| formula | symmetry | system | method | remark | result |
|---|---|---|---|---|---|
| gaseous CO(OH)2 | - | name: carbonic acid | r2SCAN-D4//ωB97X-D3(BJ) | this method's mean absolute error is over its lab check's limit | ionization energy without geometry relaxation 11.30 eV |
| Ti2AlC | P63/mmc | Si migration by the interstitial mechanism | r²SCAN | not checked against measurements | barrier to migration parallel to the (001) plane 0.30 eV; upper limit on the migration energy for diffusion in all three dimensions 6.47 eV; solution energy at the highest saddle point, relative to bulk Si 0.45 eV |
| AlAs | - | Ti-for-Al substitution | DD-RSH-CAM | this method missed its lab check on levels | ZPL for capture of a valence-band hole (initial charge state -1) 1.70 eV; Franck-Condon shift dFC for capture of a hole by a center of charge -1 0.17 eV; ⟨ħω⟩ (h⁺ capture, initial q = -1) 40 meV; Huang–Rhys factor S (lower bound, hole capture, q = -1) 4.3; classical barrier height Eb for nonradiative h⁺ capture at q = -1 3.41 eV; emission peak energy for radiative hole capture in charge state -1 1.53 eV |
| a-SiO2 (4.1 OH/nm²) | - | W(CO)6 adsorbed on a full inhibitor layer of (dimethylamino)trimethylsilane (bound by SiMe3(NMe2) + H* → SiC3H9* + C2H7N; 2.8 per nm²), less one molecule per cell,, 1.45 nm² surface unit cell | transition-state theory on optB88-vdW//r2SCAN+rVV10 | not checked against measurements; one patch of a glass that a learned potential made; the slab has a lower form; with estimated vibrations | molecular desorption activation energy from the local Arrhenius slope at 250 °C 0.69 eV; decadic logarithm of the molecular desorption rate constant in s⁻¹ at 150 °C 8.3; decadic logarithm of the molecular desorption rate constant in s⁻¹ at 250 °C 9.9; decadic logarithm of the molecular desorption rate constant in s⁻¹ at 350 °C 10.9 |
| interstitial hydrogen just below the silicon-terminated (112) surface of tetragonal WSi2 | - | H coverage 9.7 atoms/nm² (8 per cell), most weakly bound atom at its most stable subsurface site within 2.15 Å of the surface, the rest staying adsorbed | rev-vdW-DF2 | - | ν_min(H) (lowest of 3 modes, fixed host) 544 cm-1; ν_mid(H) (middle of 3 modes, fixed host) 1108 cm-1; highest of the three vibrational frequencies of H (host atoms fixed) 1504 cm-1 |
| (001)-oriented SrTiO3/BaTiO3 perovskite superlattice | - | 1 and 3 cation planes in turn, stress-free, space group Cm | r2SCAN+rVV10 | not checked against measurements | oxygen character of the valence-band-edge states 0.99; proportion of the conduction band edge derived from titanium states 0.91; proportion of the conduction band edge derived from oxygen states 0.08 |
| amorphous WO3 with an OH density of 4.1 nm⁻², as a model of native W oxide | - | (ethylcyclopentadienyl)(pyrrolyl)ruthenium adsorbed, 1.46 nm² surface unit cell | optB88-vdW//r2SCAN+rVV10 | not checked against measurements; one patch of a glass that a learned potential made | E_ads of the molecule (negative = bound) -1.62 eV |
| polar orthorhombic (Pca21) Hf0.5Zr0.5O2 with Y on 6.25% of the cation sites and compensating vacancies on 1.56% of the O sites | - | (111) film at 0% biaxial strain, one quasi-random Hf15Zr15Y2O63 cell, single domain, axis 1 the long one and 3 along the polarization as counted from fluorite | r2SCAN+rVV10 | not checked against measurements | piezoelectric strain coefficient d33,f of a clamped thin film, normal to the film plane -1.98 pm/V |